Calculated properties

- SiGe [#156], Mn_Si defect (site 3 of 8), 1 in 24: DFT-PBEsol unit cell dimension a 3.922 Å, c 25.77 Å, average distance from the dopant site to its 4 nearest neighbors 2.399 Å, lattice volume change on a per-atom basis 0.201 %
- In2Sc3N5 [#12], Ti_In defect, 1 in 6: DFT-PBE unit cell dimension a 10.64 Å, b-axis lattice constant 3.241 Å, c 7.919 Å, average distance from the dopant site to its 6 nearest neighbors 2.199 Å, lattice volume change on a per-atom basis -1.901 %
- Al3GaN4 [#111], under -3% of biaxial strain in the (001) plane: DFT-PBEsol unit cell dimension a 4.275 Å, c 4.543 Å
- Cd4Se3S [P-43m]: DFT-PBEsol unit cell dimension a 6.025 Å